Computed values

* Ca₂FeCrO₅ (calcium iron chromium oxide) (Pnma): r2SCAN+U ⟨V_Bader⟩(Ca) 11.5 Å³, ⟨V_Bader⟩(Fe) 10.0 Å³, ⟨V_Bader⟩(Cr) 7.5 Å³, ⟨V_Bader⟩(O) 13.8 Å³
* Y-Rh-Zn compound YRh₂Zn₃ (Cmcm): r2SCAN width of the hyperbolic frequency range 0.00 eV, interband ε2 averaged over 800–2500 nm 36
* Yb₄As₄O₁₁ (P1): r2SCAN volume per atom 14.3 Å³ per atom
* CaIrF₆ (calcium iridium fluoride) (Fm3̄m): r2SCAN ΔHf -2.63 eV/atom